According to r²SCAN, a (202̄1) slab of CaCu5-type Cu₅Sr has a workfunction of 3.23 eV.
According to r²SCAN+rVV10, a (331) slab of cubic ZnNbTi₂ [Fm3̄m] has a workfunction of 4.11 eV.
At the r²SCAN level, a (401̄) slab of monoclinic Rh₂Th₅ [C2/c] shows a workfunction of 3.02 eV.
At the r²SCAN level, a (112̄) slab of monoclinic Ga₂Mg₃La [C2/m] shows a workfunction of 3.53 eV.
According to r²SCAN, the (210) surface of Ni4Ge3Si [P21/m] (no spin) has a workfunction of 5.01 eV.
According to r²SCAN, the (001) surface of Hf4PdAg [P4/mmm] has a workfunction of 4.21 eV.
At the r²SCAN level, a (011̄8) slab of rhombohedral Sc₄GeS₃ [R3̄m] shows a workfunction of 3.27 eV.
At the r²SCAN level, the (331) surface of D03 Fe3Ga [Fm-3m] shows a workfunction of 4.32 eV.
According to r²SCAN, a (110) slab of orthorhombic Ta₃NaN₅ [Cmcm] has a workfunction of 2.14 eV.
At the r²SCAN+rVV10 level, a (631) slab of tetragonal RuNb₄Ta₄ [I4/mmm] shows a workfunction of 3.92 eV.
At the r²SCAN level, a (101̄3) slab of hexagonal MgSc₂O [P6₃/mmc] shows a workfunction of 3.45 eV.
At the r²SCAN level, the (111) surface of Hf2CuGe4 [Cmcm] shows a workfunction of 4.30 eV.